Simulation summary

crystal	space group	case	method	result	expt.
Rb2ZrF6	P-3m1	-	rVV10	lattice constant a 6.134 Å; lattice constant c 4.759 Å	a = 6.16, c = 4.82 Å (X-ray diffraction)
spinel ZnGa2O4	Fd-3m	-	r²SCAN	cohesive energy 4.62 eV per atom	-
ZnSc2S4	Fd-3m	on the r2SCAN structure	CAM-B3LYP	calculated least direct gap 4.27 eV	band gap 2.1 eV (spinel)
spinel mercury chromium selenide	-	-	HSE	calculated least direct gap 0.65 eV	band gap 0.44 eV (spinel, 78 K, optical measurements)